Simulation summary

Crystal, Case, Functional, Remark, Mean ICOHP for F-Hf pairs where the added F binds to 2 Hf [eV], Average F–Hf ICOBI of added F atoms coordinated to 2 Hf
"amorphous HfO₂ after F-for-OH substitution at 5.0 nm⁻², from an initial OH coverage of 6.7 nm⁻²", 1.20 nm² surface cell, r²SCAN+rVV10, "a rebuilt layer, which a real surface needn't reach; from a provisional projection; one patch of a glass that a learned potential made", -3.93, 0.40